First-principles data

Calculations on Ca$_3$LaBi$_3$ (P2$_1$3, no. 198) with r²SCAN+rVV10 shifted to the HSE06 gap yield an optical absorption coefficient for vertical transitions at a wavelength of 589 nm of 40 per μm and a photovoltaic efficiency limit of a 0.5 μm film from direct optical transitions of 30.2 %.
With r²SCAN shifted to the HSE06 gap, we obtain for GaV$_4$Te$_4$Se$_4$ (F-43m, no. 216) an optical absorption coefficient for vertical transitions at a wavelength of 589 nm of 15 per μm and a photovoltaic efficiency limit of a 0.5 μm film from direct optical transitions of 11.5 %.
With r²SCAN+rVV10 shifted to the HSE06 gap, we obtain for alpha-CsPbI$_3$ an optical absorption coefficient for vertical transitions at a wavelength of 589 nm of 4.0 per μm and a photovoltaic efficiency limit of a 0.5 μm film from direct optical transitions of 25.9 %.
Calculations on Cs2WI6 (Fm-3m) with r²SCAN+U+rVV10 shifted to the HSE06 gap yield an optical absorption coefficient for vertical transitions at a wavelength of 589 nm of 3.9 per μm and a photovoltaic efficiency limit of a 0.5 μm film from direct optical transitions of 20.0 %.
Calculations on Ca$_{12}$Bi$_4$PN$_3$ (Im-3m, no. 229) with r²SCAN shifted to the HSE06 gap + spin-orbit coupling yield an optical absorption coefficient for vertical transitions at a wavelength of 589 nm of 15 per μm and a photovoltaic efficiency limit of a 0.5 μm film from direct optical transitions of 17.7 %.
Calculations on Ba$_2$FeWO$_6$ (Immm, no. 71) with r²SCAN+U shifted to the HSE06 gap yield an optical absorption coefficient for vertical transitions at a wavelength of 589 nm of 0.0051 per μm and a photovoltaic efficiency limit of a 0.5 μm film from direct optical transitions of 10.4 %.
Calculations on MoSAt (F-43m, no. 216) with r²SCAN shifted to the HSE06 gap + spin-orbit coupling yield an optical absorption coefficient for vertical transitions at a wavelength of 589 nm of 16 per μm and a photovoltaic efficiency limit of a 0.5 μm film from direct optical transitions of 11.5 %.
Calculations on Fe2HfGe (Fm-3m) with r²SCAN shifted to the HSE06 gap yield an optical absorption coefficient for vertical transitions at a wavelength of 589 nm of 9.0 per μm and a photovoltaic efficiency limit of a 0.5 μm film from direct optical transitions of 9.6 %.